Co2 Ni3 Ti4 (C2/m) was studied in r2SCAN meta-GGA, where its elastic stiffness constant C$_{46}$ equals -3.1 GPa.